First-principles data

r²SCAN+rVV10 run on IrBi2 (P21/c) (remark: metallic, and in good metals electrons carry most of the heat) finished: bulk-to-shear modulus ratio = 1.86, longitudinal sound velocity = 3.68 km s⁻¹, sound velocity vT (shear mode) = 2.06 km s⁻¹, Debye-averaged speed of sound = 2.30 km s⁻¹, Debye temperature = 235 K, minimum lattice thermal conductivity = 0.51 W/m·K
r²SCAN run on La3Cu2Sn2 (Immm) finished: product of resistivity and electron mean free path along the least favourable axis = 74.4 ×10⁻¹⁶ Ω m², spin polarisation of the current = 48 %